First-principles data

formula, symmetry, case, theory, remark, E_vac − EF [eV]
(11-20) intermetallic AgAl surface, R-3m, 10.2 Å thick, DFT (PBEsol), -, 4.34
(010) Fe2SbAsS2 surface, P-1, 5.4 Å thick, WC, doubtful, 4.39